Within r²SCAN+rVV10, a free-standing (110) slab of nonpolar orthorhombic (Pbcn) HfO2 with 4 cation layers (Miller indices referred to a 4.9 × 5.7 × 5.2 Å cell, clean surface) (remark: not checked against measurements; the k-mesh can miss a band edge) is found to have an ionisation energy (mean of both faces) of 6.80 eV, an electron affinity (mean of both faces) of 1.93 eV and a computed band gap (counting any surface states) of 4.9 eV.
an unsupported (001) nanosheet comprising 6 cationic layers of orthorhombic Pca21-ZrO2 (polarization axis c, -1.5% applied biaxial strain, adsorbate-free, faces identified by their as-cleaved polarity) was studied in r²SCAN+rVV10 (remark: not checked against measurements; the film left that phase as it relaxed, and what it became depends on the search; the k-mesh can miss a band edge), where its ionisation energy (polarization's positive face) equals 7.59 eV, its ionisation energy (polarization's negative face) equals 7.59 eV, its electron affinity (polarization's positive face) equals 3.67 eV, its electron affinity (polarization's negative face) equals 3.67 eV and its computed band gap (counting any surface states) equals 3.9 eV.
an unsupported (100) nanosheet comprising 6 cationic layers of orthorhombic Pca21-Hf0.5Zr0.5O2 (polar axis along c, alternating Hf and Zr planes, 2 H2O adsorbed per 26 Å² surface cell on each side) was studied in HSE06 on r²SCAN+rVV10 geometries (remark: this method missed its lab check; sensitive to the arrangement of H; the k-mesh can miss a band edge), where its ionisation energy (from the bulk band edge, polarization's positive face) equals 6.81 eV and its ionisation energy (from the bulk band edge, polarization's negative face) equals 6.75 eV.